Formula; Case; Theory; Remark; Initial-state Zn 1s binding-energy shift (relative to its element's mean in the defect-free film) [eV]; Initial-state Zn 1s binding-energy shift (relative to the same atom without the defect) [eV]
amorphous In-Zn-O with In:Zn = 1:2; "Zn atom (neighbours O at 1.93, 1.95 and 1.98 Å; H at 1.65 Å; nearest metal Zn at 2.77 Å; 1.65 Å from the defect) at interstitial H (charge -1; as H on metal; nearest metals Zn at 1.7 Å, In at 2.0 Å, Zn at 2.7 Å, In at 2.8 Å and Zn at 2.9 Å)"; r2SCAN; "not checked against measurements; a learned potential made the glass; usually not the lowest form at this charge; includes a lasting rearrangement of the glass; without the cell's charged background, about 0.2 eV higher per unit of positive charge; with the core hole its sign may differ"; 0.36; 0.21